DFT results

Within DFT (r2SCAN), the point defect V_{O}^{×} in BaZn3(BO3)2F2 in P-3 (O-rich conditions) is found to have a unrelaxed formation energy of 6.30 eV and a change of net moment of 0.0 μB.
The point defect S_{As} in cesium tetrathioarsenate (Cs3AsS4) in Pnma was studied in r2SCAN+rVV10 with HSE06 band edges, where its transition level above valence band (+1/0) equals 2.09 eV, its transition level below conduction band (+1/0) equals 1.39 eV, its transition level above valence band (0/-1) equals 2.33 eV and its transition level below conduction band (0/-1) equals 1.14 eV.
Within hybrid DFT (HSE06), Ca_{Ga}–N_{O} in beta-gallium oxide in C2/m is found to have a transition level above valence band (-1/-2) of 2.94 eV and a transition level below conduction band (-1/-2) of 1.24 eV.
Within r2SCAN with HSE06 band edges, the point defect As_{Se} in Ag2SiSe3 in P2_1/c (on the 4e position, fractional coordinates 0.34, 0.18, 0.02) is found to have a unpaired electrons (charge 0) of 1 and a unpaired electrons (charge -1) of 0.00.
The (112) surface of TlPrMo2O8 in P4/nnc (ending in O over O and O) was studied in DFT (r2SCAN), where its surface energy equals 0.4 J/m².
A (100)-oriented surface of ytterbium hexaboride (YbB6) in Pm-3m (top layer a half layer of Yb, then B) was studied in DFT (r2SCAN), where its outer atoms move out from slab middle (Yb) equals -0.50 Å.
A (100)-oriented surface of antiperovskite Mn3AgN in Pm-3m (top layer MnAg, then Mn2N and, on the other side, top layer Mn2N, then MnAg) was studied in DFT (r2SCAN), where its mean surface energy equals 1.44 J/m² and its mean tensile surface stress averaged over directions equals 1.3 N/m.
Within r2SCAN+rVV10, a (20-1)-oriented surface of TeSe5 in C2 (top layer a half layer of Te, then Se) is found to have a mean surface energy of 0.25 J/m² and a mean tensile surface stress averaged over directions of 0.3 N/m.
A (100)-oriented surface of ordered Sn0.125Ge0.875 in P-43m (top layer 2 Ge, then 2 Ge and 2 Ge) was studied in DFT (r2SCAN), where its work function equals 4.6 eV.
Within r2SCAN+rVV10 with HSE06 band edges, the point defect Se_{Br} in KInBr3 in P-3 (Wyckoff position 6g (0.09, 0.39, 0.12), chemical potential limit giving the lowest defect formation energy) is found to have a formation energy with Fermi level at valence band top (charge +3) of -0.82 eV, a formation energy with Fermi level at valence band top (charge +2) of -0.55 eV, a formation energy with Fermi level at valence band top (charge +1) of -0.01 eV, a formation energy with Fermi level at valence band top (charge 0) of 1.15 eV and a formation energy with Fermi level at valence band top (charge -1) of 2.95 eV.
Within DFT (r2SCAN), a (10-11)-oriented surface of hexagonal barium titanium sulfide in P6_3/mmc (top layer a half layer of S, then Ti and, on the other side, top layer a half layer of S, then BaS) is found to have a mean surface energy of 0.42 J/m² and a mean tensile surface stress averaged over directions of 0.6 N/m.
The point defect V_{Mg}^{×} in ordered Mg0.2Hg0.8S in I-4m2 (Mg-rich conditions) was studied in r2SCAN+rVV10, where its change of net moment equals 0.0 μB.